Computed values

According to PBEsol, Ca2AgAl7 (P-4m2) (on the lattice of La2AgAl7) has a phonon-limited resistivity at 300 K of 17.6 μΩ cm.